First-principles data

With r2SCAN, we obtain for the V_Si–N complex in orthorhombic TiSi₂ (space group Cmcm) (energetically most favorable Si site, N adjacent to 3 Si and 2 Ti) a shortest N-Si interatomic distance of 1.83 Å, a shortest N-Ti interatomic distance of 2.01 Å, a distance from N to the nearest occupied ideal Ti lattice site of 1.77 Å and a N displacement from the center of the nearest Si vacancy of 2.3 Å.